reaction Ni(tmeda)Cl2(g) + 2 [Al(CH3)2Cl]2(g) → NiAl(s) + 3 Al(CH3)Cl2(g) + tmeda(g) + 5 CH3(g), tmeda: tetramethylethylenediamine / ωB97M(2) with measured sublimation enthalpies and rev-vdW-DF2's formation energy of the solid (remark: the same calculation in ωB97M-V missed its lab check) / ΔH_rxn(298 K): 9.67 eV
aluminium nitride (AlN), Y dopant on an Al site complexed with a N monovacancy (Y_Al–V_N), charge -2, spin 1/2, about Cs symmetry, nucleus: Y with 4 N at 2.22 to 2.90 Å, part of the defect and with the most spin / DFT-HSE06 (remark: hardly checked against measurements for such a metal; the orbital term is left out, and may be large; the isotropic part lacks core polarization) / ⁸⁹Y isotropic hyperfine coupling constant: -21.1 MHz / Y-89 axial HFCC b (A∥ = a_iso + 2b): -12.5 MHz
the aqueous cleavage of the Si-N bond of Si(OSiH3)2(NH2)-NHSiH3 (a cluster model of silicon oxynitride) by HO2⁻ (keeping its O-O bond), 3 further explicit waters, etchant at 1 mol/L, associative path / ωB97M-V/SMD//B3LYP-D4 (remark: this method missed its lab check; the change with temperature is unreliable; probably overstates the barrier, as another protonated group would leave first; ωB97M-V's Si-N barriers are far below those from measured etch rates) / Gibbs free energy barrier at 80 °C (largest rise from the reactants or any preceding minimum, including off-path minima): 49.3 kJ/mol / log10 of the pseudo-first-order Eyring rate constant per bond in s⁻¹ at 80 °C and 1 mol/L etchant: 5.6
a-Ga-Zn-O (cation ratio Ga:Zn = 2:1), O atom (bonded to 2 Ga and 1 Zn; 3.84 Å from the defect) at an O vacancy holding one H (charge -1; as H on metal; the missing O was bonded to 3 Ga; nearest metals Ga at 1.5 Å, Ga at 1.7 Å, Ga at 2.1 Å, Zn at 3.6 Å and Ga at 3.6 Å) / HSE06 on r2SCAN geometries (remark: such values missed their lab check; a learned potential made the glass; metals trap two of the electrons) / electric quadrupole coupling constant C_Q of the O-17 nucleus: 5.06 MHz
titanium disilicide (TiSi₂) (space group Cmcm), vacancy-assisted Bi migration, Si-site substitution plus Si vacancy, a < c < b cell convention, element-rich limits at the elemental phases or spontaneous vacancy onset, ignoring other compounds / RPBE on r2SCAN geometries (remark: the same calculation in r2SCAN missed its lab check; diffusion in real samples may be far faster) / E_a for diffusion, equilibrium c_v, Ti-rich: 0.26 eV / E_a for diffusion, equilibrium c_v, Si-rich: 0.95 eV
the aqueous cleavage of the Ta-O bond of TaO(OH)2-OTaO(OH)2 (a cluster model of Ta2O5) by NH3, 3 further explicit waters, etchant at 1 mol/L, a path on which the metal first binds the new group / ωB97M-V/C-PCM//B3LYP-D4 (remark: this method missed its lab check; includes the metal's uptake of water; the metal may hold too few waters; forms with a further bridge, which can be much lower, were left out) / free energy of TS1 (Ta–N formation with H transfer) relative to the isolated reactants at 25 °C: -82.6 kJ/mol / Gibbs free energy of TS2 (Ta–O bond cleavage) relative to the separated reactants at 25 °C: -73.4 kJ/mol
clean wz-ZnO(10-10) surface, ordered monolayer of the phosphonic acid C11H25O3P (R-PO(OH)2 → RPO3H* + H*, R = undecyl, H* on a surface anion), 2.98 molecules/nm², 1 per cell / rev-vdW-DF2 (remark: this kind of calculation missed its lab check; such tilts were far too large) / inclination of the molecular tails to the surface normal: 58 degrees
a-In-Ga-O (cation ratio In:Ga = 1:2), O atom (bonded to 1 In and 2 Ga; 3.49 Å from the defect) at an O vacancy holding one H (charge -1; as H on metal; the missing O was bonded to 3 Ga; nearest metals Ga at 1.6 Å, In at 2.2 Å, Ga at 2.3 Å, Ga at 2.9 Å and Ga at 3.4 Å) / DFT-r2SCAN (remark: such values missed their lab check; a learned potential made the glass; metals trap two of the electrons, and in HSE06 such forms are almost never as stable as charge +1) / electric quadrupole coupling constant C_Q of the O-17 nucleus: 5.23 MHz / asymmetry η_Q of the quadrupole coupling tensor: 0.30
hydrogen interstitial (H_i) in a-In-Ga-Mg-O with In:Ga:Mg = 1:1:1, site mean / HSE06 (relaxed in HSE06) (remark: a learned potential made the glass; not checked against measurements) / minimum single-hop proton migration barrier to another O, q = +1: 0.72 eV
bond scission of adsorbed Ni(CO)₃ that gives Ni(CO)₂* and CO* on the Al-terminated (10-11) surface of Ni₂Al₃ / rev-vdW-DF2 / Ni–C distance in the transition state, breaking bond: 2.67 Å / magnitude of the TS imaginary frequency with the slab atoms held fixed: 115 1/cm / transition-state net Bader charge of the adsorbate: -3.63 e / zero-point energy correction to the forward activation energy: -0.02 eV
amorphous In-Ga-Zn oxide (In:Ga:Zn = 3:1:1), O atom (bonded to 2 In and 2 Zn; 2.52 Å from the defect) at an O vacancy with one H 2.2 Å away (charge -1; as H on metal; the missing O was bonded to 2 In and 1 Zn; the metals nearest to the vacant site are In at 1.6 Å, Zn at 1.7 Å, In at 2.4 Å, Ga at 3.3 Å and In at 3.5 Å) / HSE06 on r2SCAN geometries (remark: such values missed their lab check; a learned potential made the glass; it may ionize in a larger cell; metals trap two of the electrons, and in HSE06 such forms are almost never as stable as charge +1) / electric quadrupole coupling constant C_Q of the O-17 nucleus: -1.85 MHz
Ge(100)-(2×1):H with one H per dimer atom, etch step (*Ge)2(*GeH)GeF + HF(g) → (*Ge)2GeF2 + *GeH2 (HF breaking the Ge-Ge dimer bond), A_cell = 1.28 nm² / transition-state theory on HSE06-D3(BJ)//r2SCAN+rVV10 (remark: r2SCAN+rVV10 missed its lab check on barriers) / log base 10 of the per-second reaction rate constant of the adsorbed species at 25 °C: -12.5 / log base 10 of the per-second reaction rate constant of the adsorbed species at 250 °C: -1.6 / log base 10 of the per-second reaction rate constant of the adsorbed species at 600 °C: 4.2